IrPTe in No. 29, temperature: 300
functional: GGA-PBEsol
c-axis lattice thermal conductivity at 300 K (BTE, PBEsol): 36.92 W/(m K)

GeSiTe₃ in No. 162
functional: r2SCAN+rVV10
crystal density: 5.54 g/cc
energy relative to competing phases: 10 meV per atom
cohesive energy (E_coh): 3.34 eV per atom
DOS(E_F): 0.46 per eV per atom

Nb₂MoO₈ in No. 8
functional: HSE06, on the structure from r2SCAN+rVV10
high-frequency dielectric constant (HSE06): 5.51

Sc₅N₄F in No. 87
functional: r²SCAN
lowest principal plasma energy: 4.45 eV
ratio of the two largest principal plasma energies (smaller/larger): 0.96
solar absorptance of a flat surface: 48 %
luminous transmittance in daylight (200 nm film): 4 %
plasmonic figure of merit −ε′/ε″ at 555 nm: 0.00
reflectivity at 555 nm: 14 %

Ba4LaLuGa2O10 in P-1, temperature: 300
functional: Boltzmann equation in PET-MAD, on a structure that the potential relaxed and DFT didn't
relative weight of the Wigner coherence term in κ_lat at 300 K (BTE with an ML interatomic potential): 37.74 %
relative contribution of four-phonon processes to the scattering of heat-carrying modes at 300 K, from the Boltzmann transport equation with a machine-learned potential: 9.3 %
phonon MFP at 50% of cumulative κ_L at 300 K from the Boltzmann transport equation with an MLIP: 10.1 nm
κ_ph(300 K) along a from Boltzmann transport with a machine-learned force field: 1.28 W/(m K)
MLIP-based phonon thermal conductivity in the b direction at 300 K from Boltzmann transport theory: 1.20 W/(m K)
phonon thermal conductivity along the c axis at 300 K from the BTE with an ML potential: 1.26 W/(m K)

Li₂In₃Si₂Sb in No. 44
functional: r²SCAN
G-modulus: 36 GPa
Young modulus: 87 GPa

NaWO₃ in No. 221
functional: r²SCAN
formation energy per atom: -2.29 eV per atom

Co₃RuB₅ in No. 63
functional: r²SCAN
remark: the magnetic order is undecided
net spin moment: 0.00 μB per atom

tungsten silicide in No. 66
functional: Boltzmann transport in two models of scattering (r2SCAN's bands fitted to HSE06's, with spin-orbit coupling)
two-signed Seebeck coefficient S (T = 600 K): 50 μV/K

BiSeBr in Pnma
functional: r2SCAN+D4
atomic volume: 30.3 Å³ per atom

LiCa2Al in Fm-3m
functional: r²SCAN
phonon-limited resistivity at 300 K along the most conductive direction (r2SCAN, with any spin-orbit correction): 55.59 uOhm cm
phonon-limited resistivity–density product at 300 K: 95.5 μΩ cm g/cm³

KCu₃S₂ in No. 166
functional: r2SCAN+rVV10
net spin moment: 0.00 μB per atom

Hf4CN3 in I4/mmm
functional: r²SCAN
bulk modulus: 272 GPa

GdTiMoO₆ in No. 14
functional: HSE06, on the structure from r2SCAN+U, of the electrons alone, at long wavelengths
refraction index: 2.352
birefringence δ: 0.082

Hg₈Mo₃O₁₃ in No. 13
functional: r2SCAN+rVV10
G-modulus: 21 GPa
Young modulus: 55 GPa

Al₄GeO₈ in No. 115
functional: r²SCAN
bulk modulus: 206 GPa